{"compound": "orthorhombic Pt3B (010)", "space_group": "P2221", "system": "slab: large", "method": "r2SCAN", "DFT-r2SCAN adsorption energy of atomic hydrogen [eV]": -0.37, "DFT-r2SCAN adsorption energy of atomic sulfur [eV]": -1.01, "r²SCAN adsorption energy difference ΔE_H* − ΔE_S* [eV]": 0.63}